r2SCAN molecular dynamics gives the recoil ejection of Fe from the surface of clean Fe(100) (kick along the outward normal to the Fe atom, which has 9 Fe-Fe bonds to the surface and is outermost, 0.65 nm² cell at 0 K, one trajectory after a recoil of 5.865 eV) a normal kinetic energy of the Fe atom at 137.11 fs of 0.56 eV and a normal kinetic energy of the Fe atom at 170.74 fs of 0.44 eV.